Computed values

MgCoAlO$_4$ (Imma, orthorhombic) by r2SCAN meta-GGA -> net magnetic moment 0.00 μB per atom
L21 Ru$_2$TaGa by r2SCAN+rVV10 -> net magnetic moment 0.00 μB per atom
TlB2C6 (P6/mmm) by r2SCAN meta-GGA -> net magnetic moment 0.00 μB per atom
K2Na2GaVN4 (P2/c) by r2SCAN meta-GGA -> net magnetic moment 0.00 μB per atom